When the barium manganese oxide BaMn$_{8}$O$_{16}$ [P2/c] is calculated with r²SCAN+U, the VB1–VB2 splitting in the spin channel of the VBM is 0.00 eV.
We ran r²SCAN+rVV10 on the cesium beryllium uranium sulfide CsBeUS$_{4}$ [P2$_{1}$/m] and found that its VB1–VB2 splitting in the spin channel of the VBM is 0.09 eV.
When CsCmS$_{4}$ [P4/nbm] is calculated with r²SCAN+rVV10, the VB1–VB2 splitting in the spin channel of the VBM is 0.61 eV.
When the palladium platinum bromide PdPtBr$_{6}$ [P$\bar{3}$1m] is calculated with r²SCAN+rVV10, the VB1–VB2 splitting in the spin channel of the VBM is 0.00 eV.
When the thallium manganese protactinium selenide Tl$_{3}$Mn$_{2}$PaSe$_{6}$ [C2/m] is calculated with r²SCAN+rVV10, the VB1–VB2 splitting in the spin channel of the VBM is 0.00 eV.
When the calcium ruthenium oxide Ca$_{4}$RuO$_{6}$ [R$\bar{3}$c] is calculated with DFT-r2SCAN, the VB1–VB2 splitting in the spin channel of the VBM is 0.72 eV.
We ran r²SCAN+U on the cesium chromium thorium oxide CsCr$_{2}$ThO$_{8}$ [P$\bar{1}$] and found that its VB1–VB2 splitting in the spin channel of the VBM is 0.01 eV.
We ran DFT-r2SCAN on the radium strontium copper oxide RaSrCuO$_{3}$ [C2/m] and found that its VB1–VB2 splitting in the spin channel of the VBM is 0.00 eV.
When Li2Sc2USe6 [#12] is calculated with DFT-r2SCAN, the VB1–VB2 splitting in the spin channel of the VBM is 0.00 eV.
We ran r²SCAN+U on the thallium cadmium cobalt fluoride Tl$_{2}$CdCoF$_{6}$ [P2/m] and found that its VB1–VB2 splitting in the spin channel of the VBM is 0.03 eV.
When the strontium nickel neptunium sulfide Sr$_{2}$NiNpS$_{5}$ [Cmc2$_{1}$] is calculated with DFT-r2SCAN, the VB1–VB2 splitting in the spin channel of the VBM is 0.03 eV.
We ran r²SCAN+rVV10 on the rubidium manganese telluride Rb$_{2}$MnTe$_{2}$ [Ibam] and found that its VB1–VB2 splitting in the spin channel of the VBM is 0.02 eV.
We ran r²SCAN+U on NaTiVF6 [C2/c] and found that its VB1–VB2 splitting in the spin channel of the VBM is 0.00 eV and its absolute energy difference between the majority- and minority-spin VBMs is 0.55 eV.
When CsOsTeO6 [Imma] is calculated with DFT-r2SCAN, the VB1–VB2 splitting in the spin channel of the VBM is 0.00 eV.
When Mn$_{6}$O$_{7}$F$_{5}$ [P1] is calculated with r²SCAN+U, the VB1–VB2 splitting in the spin channel of the VBM is 0.30 eV.
When the lithium osmium oxide Li$_{7}$OsO$_{6}$ [P1] is calculated with DFT-r2SCAN, the VB1–VB2 splitting in the spin channel of the VBM is 0.03 eV.
We ran r²SCAN+U+rVV10 on Tutton's salt (NH$_{4}$)$_{2}$Co(SO$_{4}$)$_{2}$·6H$_{2}$O and found that its VB1–VB2 splitting in the spin channel of the VBM is 0.00 eV and its absolute energy difference between the majority- and minority-spin VBMs is 0.39 eV.
When the cesium rubidium copper fluoride CsRbCuF$_{4}$ [Cmcm] is calculated with DFT-r2SCAN, the VB1–VB2 splitting in the spin channel of the VBM is 0.69 eV.
We ran r²SCAN+rVV10 on Rb$_{2}$CuCl$_{3}$F [Amm2] and found that its VB1–VB2 splitting in the spin channel of the VBM is 0.59 eV.
When magnesium ferrite [Cmcm] is calculated with r²SCAN+U, the VB1–VB2 splitting in the spin channel of the VBM is 0.01 eV.
We ran r²SCAN+U on CH$_{3}$CeO$_{7}$S [P4$_{3}$] and found that its VB1–VB2 splitting in the spin channel of the VBM is 0.00 eV and its absolute energy difference between the majority- and minority-spin VBMs is 2.12 eV.
We ran DFT-r2SCAN on the cesium palladium fluoride CsPd$_{2}$F$_{5}$ [Imma] and found that its VB1–VB2 splitting in the spin channel of the VBM is 0.54 eV.
We ran r²SCAN+rVV10 on TlCuNpSe3 [Cmcm] and found that its VB1–VB2 splitting in the spin channel of the VBM is 0.04 eV.
When the barium copper plutonium selenide Ba$_{2}$Cu$_{2}$PuSe$_{5}$ [C2/m] is calculated with r²SCAN+rVV10, the VB1–VB2 splitting in the spin channel of the VBM is 0.00 eV.
We ran r²SCAN+rVV10 on AmO$_{2}$F$_{2}$ [R$\bar{3}$m] and found that its VB1–VB2 splitting in the spin channel of the VBM is 0.03 eV.
We ran r²SCAN+U on CeSc3(BO3)4 [R32] and found that its VB1–VB2 splitting in the spin channel of the VBM is 1.84 eV and its absolute energy difference between the majority- and minority-spin VBMs is 1.84 eV.
We ran r²SCAN+U on SrCaCrF7 [Pnma] and found that its VB1–VB2 splitting in the spin channel of the VBM is 0.00 eV and its absolute energy difference between the majority- and minority-spin VBMs is 2.04 eV.
When the potassium promethium plutonium telluride K$_{2}$PmPuTe$_{4}$ [P2/m] is calculated with r²SCAN+rVV10, the VB1–VB2 splitting in the spin channel of the VBM is 0.12 eV.
We ran r²SCAN+rVV10 on the rubidium calcium plutonium bromide RbCaPuBr$_{6}$ [P$\bar{3}$1c] and found that its VB1–VB2 splitting in the spin channel of the VBM is 0.00 eV and its absolute energy difference between the majority- and minority-spin VBMs is 1.86 eV.
We ran r²SCAN+U on SrLaFeSnO$_{6}$ [Pc] and found that its VB1–VB2 splitting in the spin channel of the VBM is 0.00 eV.
When cubic CsMnF3 [Pm-3m] is calculated with r²SCAN+U, the VB1–VB2 splitting in the spin channel of the VBM is 0.00 eV.
We ran r²SCAN+rVV10 on the lithium plutonium iodide Li$_{2}$PuI$_{6}$ [P$\bar{3}$1m] and found that its VB1–VB2 splitting in the spin channel of the VBM is 0.05 eV.